Calculated properties

Compound	Space group	Theory	Shortest center-to-vertex distance in the W coordination polyhedron [Å]	Maximum first-shell bond length around tungsten [Å]
WAlO4	C2/m	HSE06	1.903	2.024
Zr2W2N3	C2/m, No. 12	r2SCAN	2.127	2.161
ordered WS1.5Se0.5	Cm, No. 8	r2SCAN+D3(BJ)	2.399	2.529